Simulation summary

formula & symmetry & system & functional & remark & result \\
\hline
Mg3RhAl3Si2 & No. 189 & (10-10) facet, 17.4 Å film & optB88-vdW & - & calculated E_gap 0.00 eV \\
HfTiAg2 & No. 35 & - & DFT (PBEsol) & - & electronic density of states near the Fermi level (within about 0.4 eV) 0.571 states/eV per atom; shear modulus (VRH average) 58.30 GPa; VRH Young's modulus 152.5 GPa; isotropic Poisson ratio (VRH) 0.308; isotropic aggregate V_P 4.493 km s⁻¹; aggregate shear-wave velocity V_S 2.366 km s⁻¹ \\
ZrTaMo2S8 & No. 25 & - & r2SCAN+SOC & - & electronic density of states near the Fermi level (within about 0.4 eV) 0.466 states/eV per atom \\
ZrBrCl & No. 11 & - & HSE06+D3 & - & calculated smallest valence-to-conduction band gap at the same k-point 0.917 eV; hole effective mass (harmonic mean over directions) 0.916 m₀ \\
CsYbS2 & No. 194 & substitutional selenium impurity at the sulfur site (Se_S), 1 in 16 & DFT (PBEsol) & - & electronic density of states near the Fermi level (within about 0.4 eV) 3.137 states/eV per atom \\
SrPt2CuGa & No. 119 & substitutional cadmium impurity at the copper site (Cd_Cu), 1 in 5 & HSE06 hybrid DFT & - & substitution energy -0.16 eV \\
GeS2 & No. 122 & substitutional platinum impurity at the germanium site (Pt_Ge), 1 in 10 & AM05 & - & total spin moment per cell 1.999 μ_B; largest atomic spin magnetic moment 0.572 μ_B \\
In3Ga2Al3As8 & P222 & Sn substituting for In (site 2 of 3), 1 in 6 & DFT (PBEsol) & - & calculated max. energy gap near E_F 0.368 eV; calculated E_gap (HOMO-LUMO) 0.000 eV \\
In2SeS & No. 31 & - & r2SCAN+D4 & doubtful: it relaxed to a cell whose proportions differ from the given one's by over 8% & enthalpy of formation -0.70 eV/atom \\
Nb4Ru4CN3 & I4mm & - & r2SCAN+SOC & - & electronic density of states near the Fermi level (within about 0.4 eV) 0.601 states/eV per atom; E_mix (ref. NbRuN and NbRuC, both P4/nmm) 2.209 meV/atom \\
ScZrIn & I4mm & (100) surface, 6.6 Å film & vdW-DF2 & - & electronic density of states near the Fermi level (within about 0.2 eV) 1.484 states/eV per atom \\
TiTaAl4 & No. 63 & - & r2SCAN meta-GGA & - & a 3.907 Å; b-axis lattice constant 12.17 Å; lattice constant c 7.970 Å \\
TaV5Rh2 & No. 115 & substitutional molybdenum impurity at the tantalum site (Mo_Ta), 1 in 4 & DFT-LDA & - & electronic density of states near the Fermi level (within about 0.4 eV) 1.037 states/eV per atom \\
Sr4Ca4La8In15Sn & R3m & - & optB88-vdW & - & electronic density of states near the Fermi level (within about 0.4 eV) 0.712 states/eV per atom \\
Sc2AsSe & No. 166 & - & MACE-MPA-0 (machine-learned potential) & - & compression modulus 72 GPa \\
zircon-type LuVO4 & I41/amd & W substituting for Lu, 1 in 6 & vdW-DF & - & total spin moment per cell 2.934 μ_B; largest atomic spin magnetic moment 1.215 μ_B \\
RhPtPd2Ga2 & No. 26 & (110) facet, 3.6 Å film & PET-MAD-S 1.6 (machine-learned potential) & - & surface energy γ 1.78 J/m2 \\
SiO2 & C2/m & P substituting for Si (site 1 of 3), 1 in 12 & BEEF-vdW & - & total spin moment per cell 1 μ_B; largest atomic spin magnetic moment 0.195 μ_B \\
LiNi2Si & - & (110) film, about 10 Å thick, with Cd for the outermost Li & HSE06 hybrid DFT & - & vacuum work function 4.27 eV \\
RbVCl6 & No. 12 & (010) facet, 17.2 Å film & r2SCAN meta-GGA & - & ionization energy 7.51 eV \\
Ba5Se4Te & No. 71 & (100) facet, 7.0 Å film & r2SCAN meta-GGA & - & electron affinity 2.30 eV \\
TaMo7 & No. 123 & - & r2SCAN meta-GGA & - & a 4.476 Å; lattice constant c 6.347 Å \\
Sc6TeO12 & No. 148 & - & N12-SX & - & calculated E_gap 5.70 eV \\
MnAu5Ni6 & No. 25 & - & DFT (PBEsol) & doubtful & enthalpy of formation 0.12 eV/atom \\